Simulation summary

Calculations on a Zn atom (bonded to 4 O; 2.30 Å from the defect) at interstitial H (charge -1; as a hydroxyl; nearest metals Zn at 2.3 Å, Zn at 2.3 Å, Zn at 2.4 Å, Zn at 2.5 Å and Zn at 2.7 Å) in amorphous ternary oxide containing indium and zinc in a mole ratio of 1 to 3 with LAK on r2SCAN geometries (remark: such values missed their lab check; a learned potential made the glass; it may ionize in a larger cell; metals trap two of the electrons, and in HSE06 such forms are almost never as stable as charge +1; includes a lasting rearrangement of the glass) yield a ⁶⁷Zn quadrupolar coupling constant C_Q of 26.8 MHz.